First-principles data

NiAuSn8 (C222), +3% biaxial strain in the (001) plane by r²SCAN → N(E) within ~0.2 eV of EF 0.452 states/eV per atom, ⟨σ∥⟩ (tension positive) 2.834 GPa
NbO2, two-dimensional (2D) nanosheet, uniaxially strained by -0.8% along a shortest lattice vector by rev-vdW-DF2 (remark: doubtful: the cells may differ in a second way, such as a distortion that only some of them made, so their differences needn't come from the stated change) → N(E) within ~0.2 eV of EF 0.531 states/eV per atom, strain-induced change in total energy -3.164 meV/atom, uniaxial stress (tension positive) -0.029 N/m
Co4MgGe (P-6m2) by DFT-LDA → N(E) within ~0.2 eV of EF 1.696 states/eV per atom, spin polarization around the Fermi energy -59.49 %, maximum local spin moment 1.249 Bohr magnetons
HfSnSe4 (P2/m) by GGA-PBEsol → N(E) within ~0.2 eV of EF 0.230 states/eV per atom
Ni3Ag3Al2 (R3m), at p = 20 GPa by GGA-PBEsol → N(E) within ~0.2 eV of EF 0.466 states/eV per atom
TiNbN2 (I41/amd) by GGA-PBE → N(E) within ~0.2 eV of EF 0.474 states/eV per atom, energy per atom referenced to the P-6m2 structure -81.46 meV/atom
V2CSi (Pmmn), at 3 GPa by r²SCAN+SOC → N(E) within ~0.2 eV of EF 0.642 states/eV per atom
Au6CSi2 (P-62m), at p = 16 GPa by GGA-PBEsol → N(E) within ~0.2 eV of EF 0.402 states/eV per atom
TiCd (P4/nmm) by WC → N(E) within ~0.2 eV of EF 0.596 states/eV per atom, mean magnitude of the group velocity on the Fermi surface 3.670 10⁵ m/s
Ti4InAlN2 (P-6m2), (11-20) plane strained biaxially by +2.4%, remaining dimensions unchanged by DFT-LDA → N(E) within ~0.2 eV of EF 0.518 states/eV per atom
TiNbO4 (Cmmm) by r²SCAN → N(E) within ~0.2 eV of EF 0.551 states/eV per atom
WMoGe2Si2 (Cm) by LDA (VWN) → N(E) within ~0.2 eV of EF 0.147 states/eV per atom